Calculated properties

1. beta-Si₃N₄ in P6₃/m, Auᵢ, at the lowest point of the migration energy curve: PBEsol (remark: not checked against measurements) relaxation volume of the defect with charge +1, electron chemical potential at the VBM 4.4 Å3, relaxation volume for q = +1, E_F at the CBM 6.5 Å3
2. F in place of one Co atom 3.8 Å below the Si-terminated CoSi2(111) surface, F relaxes off the site: rev-vdW-DF2 Δz of F from the topmost clean-surface atoms (positive outward) -3.51 Å, off-center displacement of F 1.07 Å, minimum F–Si interatomic distance 1.81 Å, atoms-in-molecules (AIM) charge of fluorine -0.98 e, max. host atom displacement 0.48 Å
3. the gas-phase abstraction SiH2Cl2 + O → SiHCl2 + OH: ωB97X-D3(BJ) reacting Si-H bond length in reactant 1 1.47 Å, Mayer bond order of the first reactant's reacting silicon–hydrogen bond 0.94, Hirshfeld stockholder charge of the first reactant's silicon atom 0.35 e
4. a-Al₂O₃ (7.2 OH/nm²), F atom (bonded to Al of the surface; accepting an H bond from O) of reacted F2 (split into 2 × F (on Al)), at a coverage of 0.90/nm²: r²SCAN ΔSCF on r²SCAN+rVV10 geometries (remark: not checked against measurements; one small patch, and a learned potential made the glass; the surface is metastable, as it has a lower form; other products may be lower) ΔE_B(F 1s) relative to F-bound F in F₂ gas -5.52 eV, initial-state component of the F 1s binding-energy shift with respect to F bonded to one other F in the free F₂ molecule -3.85 eV, final-state relaxation contribution to the F 1s chemical shift referenced to F bonded to F in the free F₂ molecule -1.67 eV
5. SiCl₂OC(CH₃)(CHC(CH₃)(O))* → SiClOC(CH₃)(CHC(CH₃)(O))* + Cl* on the Si-terminated PtSi(011) surface (b < a < c): optB88-vdW//rev-vdW-DF2 (remark: not checked against measurements) ΔE_rxn (species adsorbed separately) -0.27 eV
6. Si₂H₆ on Si-terminated TaSi₂(101̄2) with 6.5 I atoms per nm² preadsorbed, A = 1.53 nm²: RPBE//rev-vdW-DF2 (remark: the same calculation in rev-vdW-DF2 missed its lab check on clean surfaces; the surface itself rearranges; an adsorbed state may be short-lived; an adsorbate has partly split; it may split as it lands; the search may have missed a lower arrangement of the layer; it binds differently on the clean surface) ΔE_ads relative to the clean surface (positive = weaker adsorption) 0.59 eV
7. parallel bilayer of CdI2-type CaCl2 on InSe midway between AbbA BcA and AbbA CaB stacking, stacking order: bottom → top, anions: uppercase, in-plane lattices: strained to match: rev-vdW-DF2 (remark: not checked against measurements; sensitive to the choice of valence shells) total energy with respect to AbbA BcA stacking 12.95 meV per unit cell, vertical distance between the nearest atomic planes of adjacent layers 3.192 Å
8. surface reaction HCl(ads) → Cl(ads) + H(ads) on Al/Ni-terminated NiAl(110): r²SCAN+rVV10//rev-vdW-DF2 (remark: the same calculation in rev-vdW-DF2 missed its lab check) E_TS − E_IS, with the adsorbed reactant as initial state 0.13 eV, E_TS relative to the gas-phase reactant -0.10 eV
9. hexagonal GaN in P6₃mc, wurtzite, uniaxial tension along [21̄1̄0], all other stress components relaxed: RPBE true tensile stress σ at ε = 15% 27.4 GPa, true tensile stress σ at ε = 17.5% 29.5 GPa, true tensile stress σ at ε = 20% 31.1 GPa, true tensile stress σ at ε = 22.5% 32.1 GPa, true tensile stress σ at ε = 25% 32.6 GPa, true tensile stress σ at ε = 27.5% 32.6 GPa
10. gaseous SiCl(OEt), name: chloro(ethoxo)silicon: ωB97M-V without VV10//ωB97X-D3(BJ) electric dipole moment 1.76 D
11. dissociative (e,2e) reaction of gas-phase GaCl(NH₃) leading to neutral Ga(NH₃) and the Cl⁺ ion: ωB97M-V//ωB97X-D3(BJ) (remark: not checked against measurements) reaction threshold energy from thermochemistry at 0 K 17.80 eV
12. substrate-free ZrO₂ film 5 cation layers thick, cut parallel to the (101) plane of the tetragonal P42/nmc crystal, Miller indices refer to a 3.6 × 3.6 × 5.2 Å cell, 2 O per 45 Å² cell on each surface replaced by 2 F each: r²SCAN+rVV10 (remark: not checked against measurements) mean Bader charge of the cations in cation layer 1, counted inward from the surface and averaged over the two faces 2.70 e, mean Bader charge of the cations in cation layer 2, counted inward from the surface and averaged over the two faces 2.68 e, mean Bader charge of the cations in cation layer 3, counted inward from the surface and averaged over the two faces 2.68 e
13. clean rutile TiO₂(110) surface, reaction Ti* + WCl6(g) → [1 W in Ti's place, with 2 Cl adsorbed]* + TiCl4(g) at a top Ti atom (originally bonded to 5 O), cell area 1.15 nm²: r²SCAN+rVV10 (remark: not checked against measurements; sensitive to the slab's thickness) reaction energy ΔE of the surface conversion -1.33 eV
14. individual Co atom on the (111) surface of Rh: transition-state theory on PBEsol (remark: the same calculation in r2SCAN+rVV10 missed its lab check on barriers) per-path rate constant for hopping in the lowest-barrier direction at 25 °C 9.5e+08 s⁻¹, per-path rate constant for hopping in the lowest-barrier direction at 100 °C 4.8e+09 s⁻¹, per-path rate constant for hopping in the lowest-barrier direction at 250 °C 3.1e+10 s⁻¹, per-path rate constant for hopping in the lowest-barrier direction at 400 °C 8.6e+10 s⁻¹
15. bare Mo(110), C atom (in C2H6Si; bonded to 3 H and Si, and to Mo of the surface) of the adsorbed product of the step SiMe3* → SiMe2* + Me* (earlier: SiMe3(NMe2) dissociates at its bond to NMe2), coverage 0.89 per nm²: r²SCAN+rVV10 (remark: the product may have lower forms) smallest bonded C–H distance 1.09 Å, longest C–H bond length 1.11 Å, bonded C–Si distance 1.93 Å, carbon–molybdenum bond distance to the surface 2.68 Å, vertical distance above the highest heavy atom of the adsorbate-free surface 2.7 Å
16. a single Ni adatom on W(100): transition-state theory on r²SCAN+rVV10 (remark: this method missed its lab check on barriers; a lower route may have been missed; the slab's magnetism may be an artefact) per-path rate constant for hopping in the lowest-barrier direction at 25 °C 1.2e-06 s⁻¹, per-path rate constant for hopping in the lowest-barrier direction at 100 °C 0.0064 s⁻¹, per-path rate constant for hopping in the lowest-barrier direction at 250 °C 110 s⁻¹, per-path rate constant for hopping in the lowest-barrier direction at 400 °C 25000 s⁻¹
17. Si(100)-(2×1), with one Cl on each dimer atom, reaction Cl* + AsH3 → AsH2* + HCl, 1.18 nm² cell, gas at 10 Pa: transition-state theory on rev-vdW-DF2//r²SCAN+rVV10 (remark: this method missed its lab check on sticking probabilities) E_a(from adsorbed state, 250 °C) in the Arrhenius rate law 1.06 eV, log10(k/s⁻¹) from the adsorbed state at 250 °C 0.4, decadic logarithm of the reverse reaction rate constant, k in s⁻¹, at 250 °C 8.5, log10 of the probability of reaction per gas-surface collision at 250 °C -13.1
18. amorphous indium gallium zinc oxide with an atomic ratio of In:Ga:Zn = 3:1:2, O atom (bonded to 3 In and 1 Zn; 2.62 Å from the defect) at an O vacancy (charge +2; the missing O was bonded to 2 In and 2 Zn; nearest metals Zn at 2.1 Å, In at 2.4 Å, In at 2.5 Å, Zn at 2.5 Å and In at 3.2 Å): r2SCAN (remark: not checked against measurements; a learned potential made the glass; without the cell's charged background, about 0.2 eV higher per unit of positive charge; with the core hole its sign may differ) O 1s binding energy shift in the initial-state approximation, relative to the O mean in the pristine film 0.71 eV, initial-state contribution to the O 1s binding energy shift, referenced to the same atom with no defect present 0.60 eV
19. reaction Ru(CH2CHCHCH2)(PhEt)* → Ru(CH2CHCHCH2)* + PhEt* on Ru(10-11), PhEt: ethylbenzene: rev-vdW-DF2 (remark: this method puts whole depositions too far uphill) ΔE_rxn (species adsorbed separately) -0.35 eV
20. a-SiO₂ (4.1 OH/nm²), reaction O-[C3H9Si]* + HfCp2Cl2 → O-Hf(C5H5)2Cl* + [C3H9Si]Cl (HfCp2Cl2 = dichlorobis(cyclopentadienyl)hafnium) at a full inhibitor layer of (dimethylamino)trimethylsilane (bound by SiMe3(NMe2) + H* → SiC3H9* + C2H7N; 2.8 per nm²), supercell area of 1.45 nm²: optB88-vdW//r²SCAN+rVV10 (remark: not checked against measurements; a higher saddle may lie on the way; one patch of a glass that a learned potential made; the slab has a lower form) energy of the transition state with respect to the separated reactants 1.87 eV, activation barrier relative to the adsorbed state 2.72 eV
21. gaseous WO(OMe), name: methoxooxotungsten: CCSD(T)//ωB97X-D3(BJ) (remark: not checked against measurements; a ground state's spin is unsure) adiabatic ionization energy (AIE) 7.73 eV, adiabatic electron affinity 1.44 eV, first VDE of the corresponding monoanion 1.50 eV
22. monoclinic ZnGaInO₄ in P2/m, Si_Ga-Zn_Ga pair, Ga and Zn ordered in rows, charge 0, C1 symmetry, local vibrational mode: the 2nd highest of 4: r2SCAN (remark: its lab check passed, but had no case like this) change in harmonic wavenumber when the defect's silicon-28 atom is replaced by silicon-30 -10.9 cm^-1, ¹⁶O → ¹⁸O isotope shift of the harmonic frequency for an O atom 1.64 Å from the defect Si atom -14.8 cm^-1
23. reaction Sc(Me-amd)2* → Sc(CH3NC(CH3)NCH2)(Me-amd)* + H* on Al/Sc-terminated Al3Sc(111), Me-amd: N,N'-dimethylacetamidinate: optB88-vdW//rev-vdW-DF2 (remark: the same calculation in rev-vdW-DF2 missed its lab check) E_TS − E_IS, with the adsorbed reactant as initial state 0.98 eV
24. rhombohedral AgLi₂Ge in R3̄m, structure optimized with r2SCAN: PBEsol + Boltzmann transport with a constant relaxation time (remark: the same calculation in r2SCAN missed its lab check on Hall coefficients for a constant mean free path; so anisotropic that a polycrystal's value can lie far from the mean) weak-field ordinary Hall coefficient at 295 K with the magnetic field along the a axis 0.254 ×10⁻¹⁰ m³/C, initial slope dρ_H/dB of the ordinary Hall resistivity at 295 K for B ∥ c (negative if electron-like) 3.77 ×10⁻¹⁰ m³/C, ordinary ⟨R_H⟩ (295 K, B → 0, orientation average) 1.43 ×10⁻¹⁰ m³/C